AlGaAs2 in Pm by HSE06 -> computed band gap 1.8 eV
Al3Pt2 in P-3m1 by PBEsol -> density of states within about 0.2 eV of the Fermi level 0.177 states/eV per atom